DFT results

At the r2SCAN+rVV10 level, a Si atom (in a molecule with no bond to the surface; bonded to N and 3 C; one of 2 alike) of intact adsorbed SiMe3(NHSiMe3) on a-HfO₂ with OH coverage of 6.7 nm⁻² (coverage 0.84 × 10¹⁴ cm⁻²) (remark: one small patch, and a learned potential made the glass) shows a bond length d(Si-N) of 1.75 Å, a bond length d(Si-C) of 1.87 Å and a height along the surface normal, measured from the adsorbate-free slab's topmost heavy atom of 2.1 Å.
At the r2SCAN+rVV10 level, a Si atom (in C3H10NSi; bonded to N and 3 C) of the adsorbed product of the step SiMe3(NHSiMe3) → SiMe3* + NHSiMe3* on clean TiN(100) slab (coverage 0.86 × 10¹⁴ cm⁻²) (remark: the program warned about the relaxation's electronic state; the product may have lower forms) shows a bond length d(Si-N) of 1.71 Å, a bond length d(Si-C) of 1.88 Å and a height along the surface normal, measured from the adsorbate-free slab's topmost heavy atom of 3.3 Å.